compound & case & theory & remark & result \\
\hline
acac(ads) + N$_{2}$H$_{4}$(ads) → Hacac(ads) + NH$_{2}$NH(ads) on Mo(110) & Hacac: acetylacetone (enol), acac: acetylacetonate & harmonic transition-state theory on RPBE//rev-vdW-DF2 & a lower minimum lies just before the saddle & log10 k$_{fwd}$ (s⁻¹ per site, unit coverages) at 200 °C 3.3; log10 k$_{fwd}$ (s⁻¹ per site, unit coverages) at 300 °C 4.9; log10 k$_{fwd}$ (s⁻¹ per site, unit coverages) at 400 °C 6.0 \\
elementary step *SiH$_{4}$ + *Cl → *SiH$_{3}$ + *HCl on the Si-terminated (011) surface of IrSi (b < a < c setting) & - & harmonic transition-state theory on rev-vdW-DF2 & this method missed its lab check on barriers & log10 k$_{fwd}$ (s⁻¹ per site, unit coverages) at 200 °C -0.9; log10 k$_{fwd}$ (s⁻¹ per site, unit coverages) at 300 °C 1.3; log10 k$_{fwd}$ (s⁻¹ per site, unit coverages) at 400 °C 2.9; log10(k$_{rev}$/s⁻¹) at 300 °C, per site at unit coverages 0.9 \\
CH$_{3}$CH$_{2}$CH$_{2}$(ads) → CH$_{3}$CH$_{2}$CH(ads) + H(ads) on the Rh(111) surface & - & harmonic transition-state theory on rev-vdW-DF2 & this method missed its lab check on barriers & decadic logarithm of the forward rate coefficient in s⁻¹ at 200 °C 11.2; decadic logarithm of the forward rate coefficient in s⁻¹ at 300 °C 11.6; decadic logarithm of the forward rate coefficient in s⁻¹ at 400 °C 11.8; log10(k$_{rev}$/s⁻¹) at 300 °C, per site at unit coverages 7.1 \\
reaction cyclo[C(CH(CH3)2)CHCH2C(CH3)CHCH]* → cymene* + H* on Ru(10-11) & cymene: p-cymene & harmonic transition-state theory on optB88-vdW//rev-vdW-DF2 & the same calculation in rev-vdW-DF2 missed its lab check on barriers; the saddle is mainly another motion than the bond's breaking & decadic logarithm of the forward rate coefficient in s⁻¹ at 200 °C 8.8; decadic logarithm of the forward rate coefficient in s⁻¹ at 300 °C 9.6; decadic logarithm of the forward rate coefficient in s⁻¹ at 400 °C 10.1; log10(k$_{rev}$/s⁻¹) at 300 °C, per site at unit coverages 2.1 \\
reaction Sc(Me-amd)(Cp)* → Sc(Me-amd)* + (Cp)* on Al/Sc-terminated Al3Sc(111) & Me-amd: N,N'-dimethylacetamidinate & harmonic transition-state theory on rev-vdW-DF2 & this method missed its lab check on barriers; DFT didn't follow the whole path & decadic logarithm of the forward rate coefficient in s⁻¹ at 200 °C -1.8; decadic logarithm of the forward rate coefficient in s⁻¹ at 300 °C 0.8; decadic logarithm of the forward rate coefficient in s⁻¹ at 400 °C 2.7; log10(k$_{rev}$/s⁻¹) at 300 °C, per site at unit coverages 6.9 \\
splitting of SiClOH* into OH* and SiCl* on the tetragonal MoSi$_{2}$(112) surface with silicon as the outermost layer & - & harmonic transition-state theory on rev-vdW-DF2 & this method missed its lab check on barriers; the surface itself rearranges & decadic logarithm of the forward rate coefficient in s⁻¹ at 200 °C 8.0; decadic logarithm of the forward rate coefficient in s⁻¹ at 300 °C 8.8; decadic logarithm of the forward rate coefficient in s⁻¹ at 400 °C 9.3; log10(k$_{rev}$/s⁻¹) at 300 °C, per site at unit coverages 7.0 \\
the reaction TiBr4* + SiCl3* → TiBr3* + SiBrCl3* on Si-terminated C54-TiSi2(111) & - & harmonic transition-state theory on RPBE//rev-vdW-DF2 & close to its periodic image, so may depend on the cell's size; further bonds break past the saddle & log10 k$_{fwd}$ (s⁻¹ per site, unit coverages) at 200 °C -6.6; log10 k$_{fwd}$ (s⁻¹ per site, unit coverages) at 300 °C -3.3; log10 k$_{fwd}$ (s⁻¹ per site, unit coverages) at 400 °C -0.9; log10(k$_{rev}$/s⁻¹) at 300 °C, per site at unit coverages -2.0 \\
RhSi(011) surface process Rh(CH$_{2}$CHCH$_{2}$)$_{3}$* + H* → Rh(CH$_{2}$CHCH$_{2}$)$_{2}$* + CH$_{3}$CHCH$_{2}$* (terminating layer Si, MnP-type crystal, axis order b < a < c) & - & harmonic transition-state theory on r²SCAN+rVV10//rev-vdW-DF2 & the same calculation in rev-vdW-DF2 missed its lab check on barriers; the saddle is only one stage's, and another may be higher; the barrier may be too low, as DFT didn't follow the whole path; DFT didn't follow the whole path & log10 k$_{fwd}$ (s⁻¹ per site, unit coverages) at 200 °C 1.2; log10 k$_{fwd}$ (s⁻¹ per site, unit coverages) at 300 °C 3.4; log10 k$_{fwd}$ (s⁻¹ per site, unit coverages) at 400 °C 4.9; log10(k$_{rev}$/s⁻¹) at 300 °C, per site at unit coverages -15.7 \\
*SiH$_{3}$N(C(CH$_{3}$)(NCH$_{3}$))(CH$_{3}$) → *Me-amd + *SiH$_{3}$ on CoSi(100) (Co/Si-term.) & Me-amd: N,N'-dimethylacetamidinate & harmonic transition-state theory on RPBE//rev-vdW-DF2 & it probably has a faster way to split; only an estimate, as no saddle converged & decadic logarithm of the forward rate coefficient in s⁻¹ at 200 °C 10.7; decadic logarithm of the forward rate coefficient in s⁻¹ at 300 °C 11.1; decadic logarithm of the forward rate coefficient in s⁻¹ at 400 °C 11.3; log10(k$_{rev}$/s⁻¹) at 300 °C, per site at unit coverages 5.4; log10 of the reactive uptake coefficient per gas-surface collision at T = 300 °C -0.9 \\
NH$_{2}$NH(ads) → NH$_{2}$N(ads) + H(ads) on the Ir(111) surface & - & harmonic transition-state theory on r²SCAN+rVV10//rev-vdW-DF2 & the same calculation in rev-vdW-DF2 missed its lab check on barriers & decadic logarithm of the forward rate coefficient in s⁻¹ at 200 °C 1.1; decadic logarithm of the forward rate coefficient in s⁻¹ at 300 °C 3.3; decadic logarithm of the forward rate coefficient in s⁻¹ at 400 °C 4.8; log10(k$_{rev}$/s⁻¹) at 300 °C, per site at unit coverages 3.0 \\
the reaction Mo(NH)Cl* → Mo(HCl)N* on Mo/N-terminated β-Mo2N(001) & - & harmonic transition-state theory on rev-vdW-DF2 & this method missed its lab check on barriers; a lower path, on which other bonds change too, may exist; a much lower path may exist & decadic logarithm of the forward rate coefficient in s⁻¹ at 200 °C -18.4; decadic logarithm of the forward rate coefficient in s⁻¹ at 300 °C -12.7; decadic logarithm of the forward rate coefficient in s⁻¹ at 400 °C -8.7; log10 k$_{r}$ (s⁻¹) for the reverse reaction at 300 °C 6.6 \\